Simulation summary

atomic O adsorbed on Ru(0001) precovered with 0.6 cymene per nm², 1.59 nm² cell, cymene: p-cymene; optB88-vdW//rev-vdW-DF2 (remark: the same calculation in rev-vdW-DF2 missed its lab check on clean surfaces); formation energy (against H2O(g) and H2(g)) -0.75 eV
amorphous In-Ga-Zn oxide (In:Ga:Zn = 10:1:1), O atom (bonded to 4 In; 2.65 Å from the defect) at interstitial H (charge -1; as H on metal; nearest metals In at 1.8 Å, In at 2.0 Å, Ga at 3.2 Å, In at 3.3 Å and Zn at 3.5 Å); DFT-r2SCAN (remark: not checked against measurements; a learned potential made the glass; usually not the lowest form at this charge; without the cell's charged background, about 0.2 eV higher per unit of positive charge; with the core hole its sign may differ); initial-state O 1s binding-energy shift (relative to its element's mean in the defect-free film) 0.07 eV; initial-state O 1s binding-energy shift (relative to the same atom without the defect) -0.11 eV
gaseous PbBr3, name: lead tribromide; binary-encounter-Bethe (BEB) theory on Hartree-Fock orbitals with an ωB97M-V threshold (remark: not checked against measurements; too low, as an outer core shell is left out); total electron-impact ionization cross section at 10 eV 0.0563 Å²; total electron-impact ionization cross section at 12 eV 0.494 Å²; total electron-impact ionization cross section at 15 eV 3.28 Å²; total electron-impact ionization cross section at 20 eV 7.42 Å²; total electron-impact ionization cross section at 30 eV 12.2 Å²; total electron-impact ionization cross section at 50 eV 15.2 Å²
(100) surface of β-ZrF4 with one ZrF4 unit added, ligand transfer F* + SiCl4 → Cl* + SiFCl3, which hands Cl to the added Zr atom (originally bonded to 6 F), in-plane supercell area: 1.54 nm2; RPBE//r²SCAN+rVV10 (remark: not checked against measurements); adsorption energy before reaction (negative if bound) 0.32 eV; reaction energy (from the separated reactants to the separated products) -0.10 eV; reaction energy (from the separated reactants to the adsorbed products, before desorption) 0.23 eV; desorption energy of the gaseous product -0.33 eV